- monoclinic Al3Mg4 (#12): r2SCAN meta-GGA DOS at E_F 0.39 per eV per atom
- tetragonal La2SrSi2 (#127): r2SCAN meta-GGA DOS at E_F 0.38 per eV per atom
- 1T-CrSe2: r²SCAN+rVV10 DOS at E_F 0.49 per eV per atom
- orthorhombic AlFe6Nb5 (#71): r2SCAN meta-GGA DOS at E_F 0.71 per eV per atom
- BaRhSn2Ge (I4mm): r2SCAN meta-GGA DOS at E_F 0.44 per eV per atom
- cubic Fe3CuSr4O12 (#229): r²SCAN+U DOS at E_F 0.33 per eV per atom
- cubic Ti3AlN4 (#221): r2SCAN meta-GGA DOS at E_F 0.37 per eV per atom
- W2NiIr9 (P4/mmm): r2SCAN meta-GGA DOS at E_F 0.56 per eV per atom
- B1 YbTe: r²SCAN+rVV10 DOS at E_F 0.44 per eV per atom
- orthorhombic Pt3PdHf2 (#26): r2SCAN meta-GGA DOS at E_F 0.30 per eV per atom
- SrCuZn (C2/m): r2SCAN meta-GGA DOS at E_F 0.58 per eV per atom
- tetragonal Zn4Co (#139): r2SCAN meta-GGA DOS at E_F 0.23 per eV per atom
- monoclinic W2NbTa8 (#12): r2SCAN meta-GGA DOS at E_F 1.00 per eV per atom
- RuAuAl2 (Cmmm): r2SCAN meta-GGA DOS at E_F 0.32 per eV per atom
- tetragonal CuAg2Sb (#123): r2SCAN meta-GGA DOS at E_F 0.27 per eV per atom
- tetragonal GaIr2CaGe (#129): r2SCAN meta-GGA DOS at E_F 0.35 per eV per atom
- Sc2MgZr2 (P-3m1): r2SCAN meta-GGA DOS at E_F 0.74 per eV per atom
- Nb5WMo4 (P4/mmm): r2SCAN meta-GGA DOS at E_F 0.57 per eV per atom
- monoclinic PaScK2Te4 (#10): r²SCAN+rVV10 DOS at E_F 0.32 per eV per atom
- tetragonal AuPt6Fe (#123): r2SCAN meta-GGA DOS at E_F 0.80 per eV per atom
- orthorhombic Ga3AuZr2 (#69): r2SCAN meta-GGA DOS at E_F 0.35 per eV per atom
- rhombohedral PtTi2C (#166): r2SCAN meta-GGA DOS at E_F 0.59 per eV per atom
- tetragonal CuZr2 (#140): r2SCAN meta-GGA DOS at E_F 1.29 per eV per atom
- cubic FeMnNbTa (#216): r2SCAN meta-GGA DOS at E_F 0.55 per eV per atom